[r²SCAN+rVV10] CO adsorbed on bare TiC(100), coverage 0.82 per nm², intact: shortest bond from adsorbate C to surface C = 1.31 Å, largest change in carbon-oxygen bond length on adsorption = 0.050 Å